Relaxed structures from a DFT study of As on Ge's site at the Lomer edge dislocation in Ge (Fd-3m)

They can include metastable forms and reference structures, such as a clean host or a free molecule. Learned potentials proposed many of the starting structures, and made any amorphous part.

The defect in the dipole's cell (AsGe559, charge +1), relaxed in r2SCAN:
560
Lattice="19.962 -20.1924 -2.0262 19.9653 20.1924 1.9898 0 0 16.0607" pbc="T T T"
Ge 20.04 -18.038 -0.018
Ge 22.148 -16.591 -0.021
Ge 18.165 -16.543 -0.017
Ge 20.489 -12.27 -0.019
Ge 24.5 -12.271 -0.024
Ge 16.585 -12.207 -0.014
Ge 12.658 -12.075 -0.013
Ge 10.642 -10.757 -0.01
Ge 14.664 -10.757 -0.014
Ge 18.56 -10.791 -0.015
Ge 22.499 -10.82 -0.022
Ge 26.568 -10.848 -0.026
Ge 8.647 -6.771 -0.008
Ge 12.641 -6.769 -0.012
Ge 16.516 -6.606 -0.014
Ge 20.39 -6.492 -0.019
Ge 24.423 -6.453 -0.024
Ge 28.555 -6.309 -0.027
Ge 32.66 -6.309 -0.03
Ge 10.643 -5.473 -0.01
Ge 6.783 -5.264 -0.008
Ge 14.505 -5.263 -0.012
Ge 18.352 -5.056 -0.017
Ge 22.331 -5.034 -0.021
Ge 26.396 -4.958 -0.026
Ge 34.818 -4.959 -0.032
Ge 30.607 -4.778 -0.03
Ge 9.398 -1.311 -0.01
Ge 11.89 -1.311 -0.01
Ge 5.638 -0.822 -0.004
Ge 15.65 -0.82 -0.016
Ge 1.609 -0.748 -0.002
Ge 19.682 -0.747 -0.018
Ge 23.721 -0.697 -0.021
Ge 37.502 -0.698 -0.036
Ge 27.821 -0.566 -0.024
Ge 33.414 -0.559 -0.019
Ge 19.688 -19.445 1.992
Ge 22.334 -15.158 1.987
Ge 18.358 -15.132 1.993
Ge 20.396 -13.697 1.988
Ge 24.424 -13.738 1.984
Ge 16.522 -13.582 1.99
Ge 10.644 -9.423 1.998
Ge 14.661 -9.42 1.995
Ge 18.557 -9.397 1.992
Ge 22.497 -9.368 1.986
Ge 26.568 -9.344 1.982
Ge 30.608 -9.335 1.979
Ge 8.63 -8.101 1.999
Ge 12.656 -8.099 1.996
Ge 16.586 -7.976 1.994
Ge 20.486 -7.919 1.989
Ge 24.499 -7.919 1.984
Ge 28.581 -7.827 1.981
Ge 10.644 -4.172 1.998
Ge 6.872 -3.904 1.999
Ge 14.419 -3.902 1.996
Ge 18.168 -3.639 1.99
Ge 22.149 -3.601 1.987
Ge 26.262 -3.498 1.982
Ge 34.958 -3.5 1.976
Ge 30.604 -3.245 1.979
Ge 8.872 -2.597 1.998
Ge 12.416 -2.599 1.997
Ge 5.194 -2.219 2.003
Ge 16.095 -2.217 1.992
Ge 20.045 -2.154 1.99
Ge 24.065 -2.113 1.987
Ge 37.153 -2.113 1.972
Ge 28.237 -1.977 1.983
Ge 32.979 -1.984 1.976
Ge 8.274 1.971 2.001
Ge 13.014 1.971 1.994
Ge 4.102 2.111 2.005
Ge 17.185 2.113 1.99
Ge 21.206 2.155 1.987
Ge 25.155 2.216 1.985
Ge 36.061 2.204 1.975
Ge 28.828 2.596 1.979
As 32.376 2.599 1.978
Ge 10.643 3.241 1.998
Ge 6.301 3.496 2.001
Ge 14.985 3.497 1.994
Ge 19.1 3.602 1.99
Ge 23.082 3.643 1.987
Ge 26.825 3.912 1.981
Ge 34.416 3.929 1.978
Ge 30.584 4.188 1.979
Ge 8.62 7.828 1.999
Ge 12.671 7.828 1.996
Ge 16.754 7.921 1.993
Ge 20.766 7.922 1.988
Ge 24.667 7.982 1.983
Ge 28.599 8.106 1.981
Ge 10.645 9.335 1.998
Ge 14.683 9.345 1.995
Ge 18.754 9.371 1.991
Ge 22.694 9.401 1.985
Ge 26.592 9.426 1.983
Ge 24.739 13.583 1.983
Ge 16.832 13.74 1.993
Ge 20.863 13.7 1.989
Ge 22.901 15.134 1.987
Ge 18.922 15.158 1.99
Ge 20.054 -18.037 3.999
Ge 22.156 -16.591 3.995
Ge 18.179 -16.549 4
Ge 20.488 -12.27 3.997
Ge 24.5 -12.271 3.992
Ge 16.583 -12.211 4.002
Ge 12.657 -12.079 4.009
Ge 10.642 -10.76 4.005
Ge 14.662 -10.76 4.002
Ge 18.558 -10.794 3.998
Ge 22.498 -10.82 3.993
Ge 26.568 -10.848 3.99
Ge 8.647 -6.772 4.007
Ge 12.641 -6.769 4.004
Ge 16.516 -6.607 4.002
Ge 20.39 -6.492 3.996
Ge 24.423 -6.453 3.991
Ge 28.555 -6.309 3.988
Ge 32.661 -6.309 3.985
Ge 10.643 -5.473 4.005
Ge 6.783 -5.265 4.007
Ge 14.505 -5.263 4.003
Ge 18.352 -5.056 3.998
Ge 22.331 -5.035 3.995
Ge 26.396 -4.958 3.991
Ge 34.818 -4.959 3.984
Ge 30.608 -4.778 3.988
Ge 9.399 -1.311 4.005
Ge 11.89 -1.311 4.005
Ge 5.638 -0.822 4.011
Ge 15.651 -0.82 4
Ge 1.609 -0.748 4.013
Ge 19.683 -0.747 3.998
Ge 23.722 -0.697 3.995
Ge 37.502 -0.698 3.98
Ge 27.821 -0.565 3.99
Ge 33.414 -0.559 3.97
Ge 7.866 0.556 4.009
Ge 13.422 0.557 4.002
Ge 3.763 0.694 4.013
Ge 17.526 0.696 3.998
Ge 21.566 0.748 3.995
Ge 25.596 0.823 3.995
Ge 35.63 0.823 3.991
Ge 29.339 1.318 3.991
Ge 31.836 1.284 4.022
Ge 10.645 4.777 4.006
Ge 6.435 4.958 4.009
Ge 14.855 4.958 4.002
Ge 18.919 5.036 3.998
Ge 22.898 5.059 3.995
Ge 26.745 5.267 3.992
Ge 34.463 5.276 4.005
Ge 30.626 5.478 4.003
Ge 8.593 6.309 4.007
Ge 12.696 6.309 4.004
Ge 16.827 6.454 4.001
Ge 20.859 6.494 3.996
Ge 24.733 6.612 3.991
Ge 28.614 6.766 3.981
Ge 32.609 6.791 3.986
Ge 14.686 10.849 4.003
Ge 18.757 10.823 3.999
Ge 22.696 10.795 3.993
Ge 26.594 10.766 3.99
Ge 24.669 12.212 3.991
Ge 16.754 12.273 4.001
Ge 20.766 12.273 3.996
Ge 12.671 12.365 4.004
Ge 19.107 16.59 3.998
Ge 23.087 16.55 3.995
Ge 21.21 18.037 3.995
Ge 19.689 -19.445 6.006
Ge 22.336 -15.157 6.003
Ge 18.358 -15.131 6.008
Ge 20.396 -13.698 6.004
Ge 24.426 -13.737 5.999
Ge 16.52 -13.581 6.01
Ge 10.644 -9.425 6.013
Ge 14.661 -9.421 6.01
Ge 18.556 -9.399 6.006
Ge 22.497 -9.368 6.001
Ge 26.568 -9.343 5.997
Ge 30.608 -9.335 5.994
Ge 8.63 -8.102 6.014
Ge 12.656 -8.101 6.011
Ge 16.586 -7.978 6.009
Ge 20.485 -7.92 6.003
Ge 24.499 -7.92 5.999
Ge 28.581 -7.827 5.996
Ge 10.644 -4.173 6.013
Ge 6.871 -3.904 6.015
Ge 14.419 -3.903 6.011
Ge 18.168 -3.64 6.005
Ge 22.149 -3.602 6.002
Ge 26.263 -3.496 5.997
Ge 34.951 -3.49 5.987
Ge 30.606 -3.239 5.993
Ge 8.872 -2.598 6.013
Ge 12.416 -2.599 6.012
Ge 5.194 -2.219 6.018
Ge 16.095 -2.217 6.007
Ge 20.044 -2.154 6.005
Ge 24.064 -2.113 6.003
Ge 37.151 -2.112 5.989
Ge 28.235 -1.973 6.001
Ge 32.974 -1.963 5.991
Ge 8.276 1.971 6.017
Ge 13.014 1.972 6.01
Ge 4.109 2.112 6.021
Ge 17.183 2.113 6.006
Ge 21.203 2.156 6.003
Ge 25.151 2.218 6.002
Ge 36.074 2.22 5.996
Ge 28.832 2.606 6.005
Ge 32.386 2.614 6.006
Ge 10.644 3.241 6.013
Ge 6.305 3.496 6.017
Ge 14.984 3.496 6.01
Ge 19.098 3.602 6.006
Ge 23.078 3.643 6.003
Ge 26.826 3.906 5.999
Ge 34.396 3.903 6.002
Ge 30.606 4.175 6.007
Ge 8.62 7.827 6.014
Ge 12.671 7.828 6.012
Ge 16.754 7.921 6.008
Ge 20.766 7.921 6.003
Ge 24.668 7.981 5.999
Ge 28.602 8.099 5.993
Ge 10.645 9.335 6.013
Ge 14.683 9.345 6.01
Ge 18.754 9.371 6.007
Ge 22.695 9.4 6
Ge 26.595 9.422 5.994
Ge 24.739 13.582 5.998
Ge 16.832 13.74 6.009
Ge 20.863 13.7 6.004
Ge 22.902 15.133 6.002
Ge 18.922 15.158 6.006
Ge 20.053 -18.036 8.013
Ge 22.156 -16.591 8.009
Ge 18.176 -16.55 8.013
Ge 20.489 -12.27 8.012
Ge 24.5 -12.271 8.007
Ge 16.586 -12.209 8.016
Ge 12.658 -12.082 8.018
Ge 10.643 -10.761 8.02
Ge 14.662 -10.762 8.017
Ge 18.559 -10.792 8.015
Ge 22.499 -10.82 8.008
Ge 26.569 -10.847 8.005
Ge 8.647 -6.773 8.022
Ge 12.641 -6.77 8.018
Ge 16.516 -6.608 8.016
Ge 20.389 -6.493 8.011
Ge 24.423 -6.452 8.006
Ge 28.555 -6.307 8.003
Ge 32.66 -6.307 8
Ge 10.643 -5.474 8.02
Ge 6.783 -5.265 8.022
Ge 14.505 -5.264 8.018
Ge 18.352 -5.057 8.013
Ge 22.33 -5.036 8.01
Ge 26.396 -4.957 8.005
Ge 34.815 -4.953 7.997
Ge 30.607 -4.775 8.002
Ge 9.399 -1.311 8.021
Ge 11.89 -1.311 8.02
Ge 5.639 -0.823 8.026
Ge 15.65 -0.82 8.015
Ge 1.61 -0.748 8.028
Ge 19.681 -0.747 8.013
Ge 23.72 -0.695 8.01
Ge 37.499 -0.694 7.996
Ge 27.821 -0.557 8.007
Ge 33.395 -0.554 8.001
Ge 7.866 0.556 8.024
Ge 13.422 0.557 8.017
Ge 3.764 0.694 8.028
Ge 17.525 0.696 8.013
Ge 21.564 0.748 8.01
Ge 25.595 0.821 8.009
Ge 35.624 0.821 8
Ge 29.358 1.307 8.006
Ge 31.851 1.302 8.004
Ge 10.645 4.776 8.021
Ge 6.437 4.959 8.024
Ge 14.854 4.958 8.017
Ge 18.918 5.036 8.013
Ge 22.896 5.06 8.01
Ge 26.744 5.268 8.007
Ge 34.472 5.271 8.005
Ge 30.609 5.484 8.009
Ge 8.594 6.309 8.022
Ge 12.696 6.309 8.019
Ge 16.826 6.455 8.016
Ge 20.858 6.495 8.012
Ge 24.732 6.611 8.006
Ge 28.608 6.774 8.005
Ge 32.608 6.777 8.002
Ge 14.685 10.849 8.018
Ge 18.757 10.823 8.014
Ge 22.696 10.794 8.008
Ge 26.596 10.763 8.003
Ge 24.67 12.21 8.005
Ge 16.754 12.273 8.016
Ge 20.767 12.273 8.011
Ge 12.671 12.365 8.02
Ge 23.087 16.55 8.01
Ge 19.105 16.592 8.013
Ge 21.21 18.037 8.011
Ge 19.689 -19.445 10.019
Ge 22.336 -15.157 10.017
Ge 18.358 -15.131 10.019
Ge 20.396 -13.698 10.018
Ge 24.426 -13.738 10.014
Ge 16.52 -13.581 10.023
Ge 10.644 -9.425 10.027
Ge 14.661 -9.421 10.024
Ge 18.556 -9.399 10.023
Ge 22.497 -9.368 10.016
Ge 26.569 -9.343 10.013
Ge 30.608 -9.334 10.01
Ge 8.63 -8.102 10.03
Ge 12.655 -8.1 10.026
Ge 16.586 -7.978 10.024
Ge 20.485 -7.92 10.02
Ge 24.499 -7.919 10.014
Ge 28.582 -7.826 10.011
Ge 10.644 -4.173 10.028
Ge 6.871 -3.905 10.029
Ge 14.418 -3.903 10.026
Ge 18.168 -3.64 10.02
Ge 22.149 -3.601 10.017
Ge 26.263 -3.495 10.013
Ge 34.953 -3.494 10.007
Ge 30.606 -3.238 10.009
Ge 8.872 -2.598 10.028
Ge 12.416 -2.599 10.027
Ge 5.194 -2.219 10.033
Ge 16.095 -2.217 10.022
Ge 20.044 -2.154 10.02
Ge 24.064 -2.113 10.017
Ge 37.151 -2.112 10.002
Ge 28.234 -1.972 10.013
Ge 32.978 -1.973 10.006
Ge 8.276 1.971 10.031
Ge 13.014 1.971 10.025
Ge 4.109 2.112 10.036
Ge 17.183 2.113 10.021
Ge 21.202 2.156 10.018
Ge 25.15 2.22 10.015
Ge 36.068 2.222 10.005
Ge 28.833 2.603 10.01
Ge 32.381 2.603 10.009
Ge 10.644 3.241 10.028
Ge 6.305 3.496 10.032
Ge 14.984 3.496 10.025
Ge 19.097 3.602 10.021
Ge 23.077 3.642 10.018
Ge 26.828 3.904 10.012
Ge 34.387 3.902 10.008
Ge 30.607 4.173 10.01
Ge 8.62 7.828 10.03
Ge 12.671 7.828 10.027
Ge 16.753 7.922 10.024
Ge 20.765 7.922 10.019
Ge 24.666 7.982 10.014
Ge 28.596 8.107 10.012
Ge 10.645 9.336 10.029
Ge 14.683 9.345 10.026
Ge 18.753 9.372 10.022
Ge 22.694 9.401 10.016
Ge 26.591 9.427 10.013
Ge 24.74 13.58 10.013
Ge 16.829 13.743 10.022
Ge 20.863 13.7 10.019
Ge 22.902 15.132 10.017
Ge 18.922 15.159 10.02
Ge 20.053 -18.037 12.026
Ge 22.156 -16.591 12.024
Ge 18.179 -16.549 12.025
Ge 20.488 -12.27 12.027
Ge 24.499 -12.271 12.022
Ge 16.582 -12.212 12.031
Ge 12.657 -12.079 12.026
Ge 10.642 -10.76 12.035
Ge 14.662 -10.76 12.032
Ge 18.557 -10.794 12.032
Ge 22.498 -10.82 12.024
Ge 26.568 -10.847 12.02
Ge 8.647 -6.772 12.037
Ge 12.641 -6.769 12.033
Ge 16.516 -6.607 12.031
Ge 20.39 -6.492 12.026
Ge 24.423 -6.452 12.022
Ge 28.555 -6.306 12.019
Ge 32.66 -6.306 12.016
Ge 10.643 -5.473 12.035
Ge 6.783 -5.264 12.037
Ge 14.505 -5.263 12.033
Ge 18.352 -5.056 12.028
Ge 22.331 -5.035 12.025
Ge 26.396 -4.957 12.02
Ge 34.815 -4.953 12.016
Ge 30.607 -4.775 12.017
Ge 9.399 -1.311 12.036
Ge 11.89 -1.311 12.035
Ge 5.639 -0.823 12.041
Ge 15.65 -0.82 12.03
Ge 1.61 -0.748 12.043
Ge 19.681 -0.747 12.028
Ge 23.72 -0.695 12.024
Ge 37.499 -0.694 12.009
Ge 27.821 -0.557 12.02
Ge 33.395 -0.553 12.011
Ge 7.866 0.556 12.039
Ge 13.422 0.557 12.032
Ge 3.764 0.694 12.043
Ge 17.525 0.696 12.028
Ge 21.564 0.748 12.025
Ge 25.594 0.821 12.022
Ge 35.623 0.822 12.008
Ge 29.358 1.307 12.014
Ge 31.851 1.303 12.015
Ge 10.645 4.776 12.036
Ge 6.437 4.959 12.039
Ge 14.854 4.958 12.032
Ge 18.918 5.036 12.028
Ge 22.896 5.06 12.024
Ge 26.744 5.268 12.018
Ge 34.472 5.271 12.01
Ge 30.609 5.484 12.01
Ge 8.594 6.309 12.037
Ge 12.696 6.309 12.034
Ge 16.826 6.455 12.031
Ge 20.857 6.495 12.027
Ge 24.732 6.611 12.021
Ge 28.608 6.774 12.018
Ge 32.608 6.777 12.013
Ge 18.755 10.826 12.03
Ge 22.696 10.795 12.023
Ge 26.595 10.764 12.023
Ge 14.685 10.85 12.033
Ge 24.67 12.211 12.023
Ge 16.751 12.277 12.031
Ge 20.766 12.274 12.026
Ge 12.671 12.367 12.034
Ge 23.087 16.55 12.025
Ge 19.106 16.592 12.029
Ge 21.21 18.036 12.025
Ge 19.687 -19.445 14.034
Ge 22.334 -15.158 14.033
Ge 18.357 -15.132 14.033
Ge 20.395 -13.697 14.034
Ge 24.424 -13.738 14.03
Ge 16.521 -13.582 14.044
Ge 10.644 -9.423 14.042
Ge 14.661 -9.42 14.039
Ge 18.557 -9.397 14.037
Ge 22.497 -9.368 14.031
Ge 26.568 -9.343 14.028
Ge 30.608 -9.335 14.025
Ge 8.63 -8.101 14.045
Ge 12.656 -8.099 14.041
Ge 16.586 -7.976 14.039
Ge 20.486 -7.919 14.035
Ge 24.499 -7.919 14.029
Ge 28.581 -7.827 14.026
Ge 10.644 -4.172 14.043
Ge 6.871 -3.904 14.045
Ge 14.419 -3.902 14.041
Ge 18.168 -3.639 14.036
Ge 22.149 -3.601 14.032
Ge 26.263 -3.496 14.028
Ge 34.95 -3.489 14.027
Ge 30.605 -3.239 14.026
Ge 8.872 -2.597 14.043
Ge 12.416 -2.599 14.043
Ge 5.194 -2.219 14.048
Ge 16.095 -2.217 14.038
Ge 20.045 -2.154 14.035
Ge 24.064 -2.113 14.031
Ge 37.151 -2.111 14.016
Ge 28.235 -1.973 14.025
Ge 32.974 -1.963 14.021
Ge 8.276 1.971 14.046
Ge 13.014 1.971 14.04
Ge 17.183 2.113 14.036
Ge 21.203 2.156 14.032
Ge 25.15 2.219 14.028
Ge 36.073 2.22 14.013
Ge 28.831 2.605 14.015
Ge 32.386 2.615 14.013
Ge 10.644 3.241 14.043
Ge 6.305 3.496 14.047
Ge 14.984 3.496 14.04
Ge 19.097 3.602 14.036
Ge 23.078 3.643 14.032
Ge 26.825 3.906 14.025
Ge 34.396 3.904 14.014
Ge 30.605 4.175 14.012
Ge 8.62 7.828 14.045
Ge 12.671 7.828 14.042
Ge 16.753 7.922 14.039
Ge 20.765 7.922 14.033
Ge 24.667 7.981 14.029
Ge 28.601 8.1 14.029
Ge 10.645 9.336 14.043
Ge 14.683 9.345 14.04
Ge 18.754 9.372 14.037
Ge 22.694 9.401 14.031
Ge 26.594 9.423 14.032
Ge 24.738 13.583 14.029
Ge 16.829 13.744 14.041
Ge 20.863 13.701 14.035
Ge 22.901 15.134 14.032
Ge 18.921 15.159 14.036
Ge 4.109 2.112 14.051
Ge 13.422 0.557 16.047
Ge 17.526 0.696 16.043
Ge 21.566 0.748 16.04
Ge 25.596 0.822 16.036
Ge 35.63 0.823 16.019
Ge 29.338 1.317 16.028
Ge 31.836 1.284 15.996
Ge 14.855 4.958 16.047
Ge 18.919 5.036 16.043
Ge 22.898 5.059 16.039
Ge 26.745 5.268 16.031
Ge 34.462 5.276 16.012
Ge 30.624 5.479 16.015
Ge 12.696 6.309 16.05
Ge 16.827 6.454 16.046
Ge 20.858 6.495 16.042
Ge 24.732 6.612 16.036
Ge 28.613 6.768 16.041
Ge 32.609 6.791 16.029
Ge 14.685 10.849 16.048
Ge 18.756 10.824 16.045
Ge 22.696 10.795 16.038
Ge 26.594 10.766 16.036
Ge 24.669 12.212 16.037
Ge 16.753 12.273 16.046
Ge 20.766 12.273 16.041
Ge 12.671 12.365 16.049
Ge 19.105 16.592 16.044
Ge 23.087 16.551 16.041
Ge 21.209 18.037 16.041
Ge 7.865 0.556 16.054
Ge 3.762 0.694 16.058
Ge 10.645 4.777 16.051
Ge 6.435 4.958 16.055
Ge 8.593 6.309 16.052
